We ran HSE06 on the point defect Be_In in bixbyite diindium trioxide (charge 0, spin 1/2, on the In site with 6 O at a mean 2.19 Å, about C1 symmetry, nucleus: In with 6 O at 2.11 to 2.25 Å, 2.25 Å from the atom with the most spin) (remark: a lower, rearranged state exists; the isotropic part lacks core polarization) and found that its smallest-magnitude principal component of the indium-115 hyperfine interaction is -59.4 MHz, its ¹¹⁵In A-tensor principal component (middle in magnitude) is -61.2 MHz and its ¹¹⁵In hyperfine A-tensor eigenvalue with the largest absolute value is -67.2 MHz.

We ran r²SCAN+rVV10 on the reaction InMe3 → InMe2* + Me* (dissociative adsorption) on bare Cu2O(111) (1.24 nm² cell) (remark: a more strongly bound state lies off this path; includes a rearrangement of the surface; the gas binds more strongly elsewhere, from where a barrier would be higher; the reference surface relaxed to a lower form; the surface rearranged as it relaxed) and found that its ΔZPE of adsorption prior to reaction is 0.00 eV.

We ran r²SCAN + T-matrix and Boltzmann transport on the point defect C_O in monoclinic zirconium(IV) oxide (threefold O site, charge -2, no free-carrier scattering, 1e20 defects/cm³, averaged over directions) (remark: this method missed its lab check on dopants that give free carriers; the defect's scattering is probably a little low; the host's anharmonic force constants fit less well than usual) and found that its phonon thermal conductivity degradation (T = 300 K) is 12 % and its excess thermal resistivity at 300 K is 12 m K/kW.

We ran r2SCAN on diffusion of interstitial C in trimolybdenum silicide (Pm3̄n, no. 223) (at the highest saddle for diffusion in three dimensions, C next to 4 Mo and 1 Si) and found that its partial charge on carbon from Bader analysis is -1.60 e and its V_Bader(C) is 9.6 Å3.

We ran HSE06 on an O vacancy with added F near the interface of amorphous ZrO2 on amorphous Al2O3 (0.1 Å into the amorphous Al2O3 from interface 1) (remark: one site in one model; shallow levels aren't counted) and found that its q(EF = E_VBM), a-ZrO₂ is 3 e and its equilibrium charge state at EF = EC in a-ZrO₂ is 0.00 e.

When the N_O–S_O complex in wurtzite zinc monoxide (P6₃mc, no. 186) (charge -1, C1 symmetry, local vibrational mode: the 2nd highest of 4) is calculated with RPBE at r²SCAN's lattice (remark: its lab check passed, but had no case like this), the harmonic vibrational frequency is 636 1/cm.

We ran RPBE ΔSCF on r²SCAN+rVV10 geometries on an N atom (bonded to H, N and C) of intact adsorbed benzotriazole on adsorbate-free CoSi₂(111) cut to expose an intact Si-Co-Si sandwich layer (coverage 0.91 per nm²) (remark: not checked against measurements) and found that its core-level N 1s binding-energy shift (relative to N bonded to H, C and N in gaseous benzotriazole, after adding the adsorbate-free surface's work function) is -0.58 eV.

We ran LAK on r²SCAN geometries on an O atom (bonded to 3 Ga at 1.86 to 1.92 Å) in amorphous In-Ga-Zn oxide (In:Ga:Zn = 1:3:2) (defect-free, quenched sample 6) (remark: such values missed their lab check; a learned potential made the glass) and found that its ¹⁷O quadrupole coupling C_Q (eQV_zz/h) is 4.41 MHz.